## α-cristobalite SiO2(101) with 4.9 single silanols per nm², N atom (in H4NSi; bonded to 2 H and Si; accepting an H bond from O) of the adsorbed product of the step O-SiH2(NEt2)* + NH3 → O-SiH2(NH2)* + HNEt2 (earlier: SiH2(NEt2)2 binds at O-H and loses NEt2 as HNEt2), coverage 0.61 per nm²
r2SCAN ΔSCF on r2SCAN+rVV10 geometries results
remark: its lab check passed, but had no case like this; the product may have lower forms
EB(N 1s) (adsorbate-free surface E_vac = 0, calibrated to one experimental line): 404.89 eV

## OH-terminated amorphous Al2O3 (7.2 OH nm⁻²), N atom (bonded to 3 C; one of 2 alike) of intact adsorbed 1,3-dimethylimidazol-2-ylidene, surface coverage 0.90 nm⁻²
PBEsol ΔSCF on r2SCAN+rVV10 geometries results
remark: one small patch, and a learned potential made the glass; the surface is metastable, as it has a lower form
EB(N 1s) (adsorbate-free surface E_vac = 0, calibrated to one experimental line): 406.75 eV

## aminated monoclinic HfO2(001), with 3.8 bridging NH2 and 3.8 bridging OH per nm², N atom (in C6H18HfN3; bonded to 2 C and Hf, and to Hf of the surface) of the adsorbed product of the step N-H* + Hf(NMe2)4 → N-Hf(NMe2)3* + HNMe2, coverage 0.95 per nm²
r2SCAN ΔSCF on r2SCAN+rVV10 geometries results
remark: its lab check passed, but had no case like this; the surface is metastable, as it has a lower form; the product may have lower forms
EB(N 1s) (adsorbate-free surface E_vac = 0, calibrated to one experimental line): 402.22 eV

## amorphous Si3N4 with 4.3 NH2 and 4.3 NH per nm², surface N atom (bonded to 2 H and Si; accepting an H bond from N, donating an H bond to N; 1.0 Å below the surface's top heavy atom; one of 5 alike)
HSE06 ΔSCF on r2SCAN+rVV10 geometries results
remark: its lab check passed, but had no case like this; one small patch, and a learned potential made the glass; the surface is metastable, as it has a lower form
N 1s binding energy (referenced to the vacuum level, calibrated to one measured line): 402.51 eV
XPS chemical shift of N 1s from the substrate component: 1.44 eV

## clean Ru(0001), N atom (bonded to 2 C and Hf) of intact adsorbed Hf(NMe2)4, surface coverage 0.99 nm⁻²
r2SCAN ΔSCF on r2SCAN+rVV10 geometries results
remark: its lab check passed, but had no case like this; the hole is probably overscreened in this small cell; a charge-transfer final state, so the main line may lie higher
EB(N 1s) (EF = 0, calibrated to one experimental line): 398.03 eV

## clean TiN(100) surface, surface N atom (bonded to 5 Ti, and to Si of the adsorbate; 0.3 Å above the adsorbate-free surface's top heavy atom) beside intact adsorbed Si2Cl6, surface coverage 0.86 nm⁻²
RPBE ΔSCF on r2SCAN+rVV10 geometries results
remark: its lab check passed, but had no case like this; partly dissociated, with a bond stretched by over 18%
EB(N 1s) (EF = 0, calibrated to one experimental line): 397.26 eV
XPS chemical shift of N 1s from the substrate component: 0.04 eV

## Si(100)-(2×1), with one NH2 and one H on each dimer, and every NH2 on the same side of the row, surface N atom (bonded to 2 H and Si, and to Al of the adsorbate; donating an H bond to N; 0.1 Å below the adsorbate-free surface's top heavy atom) beside intact adsorbed AlCl3, coverage 0.85 per nm²
PBEsol ΔSCF on r2SCAN+rVV10 geometries results
remark: its lab check passed, but had no case like this
EB(N 1s) (adsorbate-free surface E_vac = 0, calibrated to one experimental line): 403.67 eV

## clean c-TaN(100) with a distorted structure, surface N atom (bonded to 5 Ta; level with the surface's top heavy atom; one of 4 alike)
RPBE ΔSCF on r2SCAN+rVV10 geometries results
remark: its lab check passed, but had no case like this; the thin slab distorts; the surface is metastable, as it has a lower form; the slab is probably too thin, so it may be 0.4 eV off
EB(N 1s) (EF = 0, calibrated to one experimental line): 397.67 eV
XPS chemical shift of N 1s from the substrate component: -0.78 eV